DFT results

[r2SCAN+rVV10] Zr2HfC3 (#164) (remark: doubtful: it includes the strain energy of another functional's geometry): ΔE_f = -1.12 eV atom⁻¹
[r2SCAN] SnGeSi2O8 (#5), -0.8% uniaxial strain along [100]: cell parameter a = 7.059 Å, length of lattice vector b = 7.103 Å, unit-cell edge length c = 7.191 Å, theoretical density = 3.459 g cm⁻³, mean distance to the closest neighbouring atom = 1.660 Å, d_min(Si–first shell) = 1.623 Å
[PBEsol] hcp Cu (P63/mmc): electronic density of states near the Fermi level (within about 0.2 eV) = 0.323 states/eV per atom, isotropic shear modulus μ (Hill approximation) = 57.89 GPa, aggregate Young's modulus Y (VRH) = 155.5 GPa, single-crystal elastic constant C11 = 257.2 GPa, single-crystal elastic constant C12 = 144.8 GPa, single-crystal elastic constant C13 = 98.40 GPa [experimental value: Cu (Fm-3m): Young's modulus = 129.8 GPa (298 K, OFHC grade); Cu (fcc, Fm-3m): shear modulus = 44 GPa]
[PBE0] KLaTi2O6 (#38): calculated min. direct gap = 4.362 eV
[PBEsol] Ga4Al2PAs5 (#8), +1.5% biaxial strain in the (100) plane: effective mass of electrons = 0.06 m₀
[PBEsol] Li2ZrF6 (#162) (remark: doubtful): effective mass of electrons = 4.40 m₀
[PBEsol] BaFe2HfO6 (#146): cell volume per atom = 12.0 A^3/atom
[PBEsol] Ba4Zr3SnO12 (#123), -1% biaxial strain in the (001) plane: hole effective mass (harmonic mean over directions) = 1.640 m₀, strain energy per atom = 3.262 meV atom⁻¹, ⟨σ_∥⟩ (tension positive) = -3.691 GPa
[PBE] InGa3N3As (#156), +2.4% uniaxial strain along [0001]: electronic density of states near the Fermi level (within about 0.2 eV) = 0.112 states/eV per atom
[MACE-MPA-0 (machine-learned potential)] ZrNbN2 (P-6m2), +0.5% biaxial strain in the (0001) plane (remark: without LO-TO splitting): maximum zone-center phonon frequency (no LO-TO splitting) = 622 cm^-1
[r2SCAN] Nb4Ta2C3 (#12): cell volume per atom = 14.0 A^3/atom
[HSE06@PBE] YAl2N3 (#36): calculated E_g = 3.61 eV